Computed values

| crystal | space group | theory | remark | electron mean free path λ (300 K) [nm] |
|---|---|---|---|---|
| AuSb | Fm-3m | r2SCAN meta-GGA | - | 6.636 |
| Mo (molybdenum) | Im$\bar{3}$m | DFT (PBEsol) | - | 12.78 |
| AlB2-type tantalum diboride | P6/mmm | r2SCAN meta-GGA | - | 5.562 |
| CMgY$_{3}$ | Pm$\bar{3}$m | r2SCAN meta-GGA | doubtful | 1.369 |
| AlHfNiZn | F$\bar{4}$3m | r2SCAN meta-GGA | - | 4.624 |
| TaNiSi | F-43m | r2SCAN meta-GGA | doubtful | 1.471 |
| AuNbTi$_{2}$ | Fm$\bar{3}$m | r2SCAN meta-GGA | - | 9.435 |
| MoPdZn$_{2}$ | P4/mmm | r2SCAN meta-GGA | doubtful | 6.653 |